crystal & case & method & remark & result \\
\hline
alpha-quartz silica & C in an interstitial position (C$_{i}$), charge -2, atom: Si with 3 O at 1.64 to 1.67 Å and 1 C at 1.75 Å, 1.8 Å from the defect & PBEsol ΔSCF on r2SCAN geometries & such values missed their lab check; the frozen core may make Si's shifts 10 to 20% too large & Si 2p core-level shift relative to the perfect crystal -3.25 eV \\
bare amorphous HfO2 & reaction Hf(NMe2)4 → Hf(NMe2)3* + NMe2* (dissociative adsorption), 1.19 nm² cell & RPBE//r2SCAN+rVV10 & not checked against measurements; one patch of a glass that a learned potential made & energy change on forming the product from the separated reactants -0.27 eV; reaction energy (from the separated reactants to the product, at the best site found) -0.90 eV \\
SiH$_{2}$Cl on Ni(111) & - & rev-vdW-DF2 & this method missed its lab check & ΔE$_{f}$ (vs. SiH$_{4}$(g), HCl(g), H$_{2}$(g)) -2.52 eV \\
(100) surface of TiN, initially bare, with 1.4 oxygen atoms added per square nanometer & recoil ejection of TiO from the surface, kick along the outward normal to the group TiO as a whole, which has 5 Ti-N bonds to the surface and whose Ti lies 1.66 Å below the highest atom, 0.71 nm² cell at 0 K & PBEsol on r2SCAN geometries & not checked against measurements & E$_{removal}$ (neutral TiO to infinite separation, unrelaxed) 8.21 eV \\